Computed values

Within r²SCAN+rVV10, m-phase HfO$_{2}$ (P21/c) containing aluminum at 12.5% and niobium at 12.5% of all cations (zero stress, one Hf$_{24}$Al$_{4}$Nb$_{4}$O$_{64}$ special quasirandom structure (SQS)) is found to have a mean Z* of Al of 3.43 e, a mean Z* of Hf of 5.16 e, a mean Z* of Nb of 6.07 e and a mean Z* of O of -2.53 e.
monoclinic (P21/c) Hf0.5Zr0.5O2 with Al on 6.25% of the cation sites and compensating vacancies on 1.56% of the O sites (clamped to the polar phase's (111) plane at -1% biaxial strain, in its own lowest orientation, one quasi-random Hf15Zr15Al2O63 cell) was studied in r²SCAN+rVV10 (remark: the monoclinic phase is strongly distorted), where its mean Z* of Al equals 3.25 e, its mean Z* of Hf equals 5.16 e, its mean Z* of Zr equals 5.26 e and its mean Z* of O equals -2.58 e.
AlN (wurtzite), In content 4.17% and Y content 4.17% of cation sites (zero stress, one Al$_{44}$In$_{2}$Y$_{2}$N$_{48}$ special quasirandom structure (SQS)) was studied in r²SCAN+rVV10, where its mean Z*$_{⊥}$(Al), perpendicular to c equals 2.55 e, its mean Born effective charge of aluminum parallel to the c axis equals 2.70 e, its mean Z*$_{⊥}$(In), perpendicular to c equals 2.64 e, its mean Born effective charge of indium parallel to the c axis equals 2.76 e, its mean Z*$_{⊥}$(Y), perpendicular to c equals 3.16 e and its mean Born effective charge of yttrium parallel to the c axis equals 3.38 e.
Within r²SCAN+rVV10, wurtzite AlN with Zn on 18.8% of the cation sites and compensating vacancies on 6.25% of the N sites (stress-free, one quasi-random Al39Zn9N45 cell) is found to have a mean Z*$_{⊥}$(Al), perpendicular to c of 2.51 e, a mean Born effective charge of aluminum parallel to the c axis of 2.62 e, a mean Z*$_{⊥}$(Zn), perpendicular to c of 1.59 e, a mean Born effective charge of zinc parallel to the c axis of 1.88 e, a mean Z*$_{⊥}$(N), perpendicular to c of -2.50 e and a mean Born effective charge of nitrogen parallel to the c axis of -2.65 e.
Within r²SCAN+rVV10, AlN (wurtzite) ((0001)-oriented film, 0% biaxial strain) is found to have a mean Z*$_{⊥}$(Al), perpendicular to c of 2.53 e, a mean Born effective charge of aluminum parallel to the c axis of 2.68 e, a mean Z*$_{⊥}$(N), perpendicular to c of -2.53 e and a mean Born effective charge of nitrogen parallel to the c axis of -2.68 e.
AlN (wurtzite), Zn content 16.7% and Hf content 16.7% of cation sites ((0001) film, equibiaxial strain +2%, one SQS realization, cell contents Al$_{32}$Zn$_{8}$Hf$_{8}$N$_{48}$) was studied in r²SCAN+rVV10, where its mean Z*$_{⊥}$(Al), perpendicular to c equals 2.64 e, its mean Born effective charge of aluminum parallel to the c axis equals 2.80 e, its mean Z*$_{⊥}$(Zn), perpendicular to c equals 1.88 e, its mean Born effective charge of zinc parallel to the c axis equals 1.99 e, its mean Z*$_{⊥}$(Hf), perpendicular to c equals 3.60 e and its mean Born effective charge of hafnium parallel to the c axis equals 4.27 e.
wurtzite AlN with Y on 16.7% of the cation sites ((0001) film at -3% biaxial strain, one quasi-random Al40Y8N48 cell) was studied in r²SCAN+rVV10, where its mean Z*$_{⊥}$(Al), perpendicular to c equals 2.56 e, its mean Born effective charge of aluminum parallel to the c axis equals 2.68 e, its mean Z*$_{⊥}$(Y), perpendicular to c equals 3.30 e, its mean Born effective charge of yttrium parallel to the c axis equals 3.39 e, its mean Z*$_{⊥}$(N), perpendicular to c equals -2.68 e and its mean Born effective charge of nitrogen parallel to the c axis equals -2.80 e.
Within r²SCAN+rVV10, AlN (wurtzite), Mg content 4.17% and V content 2.08% of cation sites (zero stress, one Al$_{45}$Mg$_{2}$VN$_{48}$ special quasirandom structure (SQS)) is found to have a mean Z*$_{⊥}$(Al), perpendicular to c of 2.55 e, a mean Born effective charge of aluminum parallel to the c axis of 2.71 e, a mean Z*$_{⊥}$(Mg), perpendicular to c of 1.82 e, a mean Born effective charge of magnesium parallel to the c axis of 1.99 e, a mean Z*$_{⊥}$(V), perpendicular to c of 3.02 e and a mean Born effective charge of vanadium parallel to the c axis of 3.63 e.
Within r²SCAN+rVV10, wurtzite Al0.67Sc0.33N with B on 8.33% of the cation sites ((0001) film at +3% biaxial strain, one quasi-random Al28Sc16B4N48 cell) is found to have a mean Z*$_{⊥}$(Al), perpendicular to c of 2.65 e, a mean Born effective charge of aluminum parallel to the c axis of 2.87 e, a mean Z*$_{⊥}$(Sc), perpendicular to c of 3.08 e, a mean Born effective charge of scandium parallel to the c axis of 3.50 e, a mean Z*$_{⊥}$(B), perpendicular to c of 2.36 e and a mean Born effective charge of boron parallel to the c axis of 2.54 e.
Within r²SCAN+rVV10, wurtzite AlN co-doped with 12.5% Mg and 12.5% Hf on the cation sublattice, with the dopants forming complete columns along the c axis (Al$_{36}$Mg$_{6}$Hf$_{6}$N$_{48}$ cell at its equilibrium lattice parameters) is found to have a mean Z*$_{⊥}$(Al), perpendicular to c of 2.58 e, a mean Born effective charge of aluminum parallel to the c axis of 2.69 e, a mean Z*$_{⊥}$(Hf), perpendicular to c of 3.49 e, a mean Born effective charge of hafnium parallel to the c axis of 4.19 e, a mean Z*$_{⊥}$(Mg), perpendicular to c of 1.86 e and a mean Born effective charge of magnesium parallel to the c axis of 2.15 e.
Within r²SCAN+rVV10, m-phase HfO$_{2}$ (P21/c) containing aluminum at 6.25% and niobium at 6.25% of all cations (zero stress, one Hf$_{28}$Al$_{2}$Nb$_{2}$O$_{64}$ special quasirandom structure (SQS)) is found to have a mean Z* of Al of 3.49 e, a mean Z* of Hf of 5.14 e, a mean Z* of Nb of 6.20 e and a mean Z* of O of -2.55 e.
Within r²SCAN+rVV10, Al/W co-doped tetragonal ZrO$_{2}$ (P42/nmc) with 12.5% Al and 6.25% W on the cation sites (zero stress, one Zr$_{26}$Al$_{4}$W$_{2}$O$_{64}$ special quasirandom structure (SQS)) (remark: the tetragonal cell is distorted, and is tetragonal only on average) is found to have a mean Z* of Al of 3.29 e, a mean Z* of Zr of 5.34 e, a mean Z* of W of 6.58 e and a mean Z* of O of -2.58 e.